At the rev-vdW-DF2 level, atomic hydrogen on the silicon-terminated (112) face of tetragonal WSi2 precovered with chlorine at 4.8 atoms/nm² (supercell area of 1.24 nm²) shows a minimum bond length from adsorbed-species hydrogen to surface tungsten of 1.74 Å.